Simulation summary

1. freestanding (101)-oriented tetragonal Hf0.5Zr0.5O2 (P42/nmc) thin film with a thickness of 6 cation layers, indexed on a 3.6 × 3.6 × 5.2 Å cell, Hf and Zr in alternate planes, with 2 H2O taken up on each face, doped with 1 Sr for Hf and 1 O vacancy per 45 Å² cell, dopants in the outermost cation layer at the face with the higher vacuum level before doping: r²SCAN+rVV10 (remark: this method missed its lab check) dopant segregation energy referenced to the mid-film site, negative when segregation is favored -1.584 eV per Sr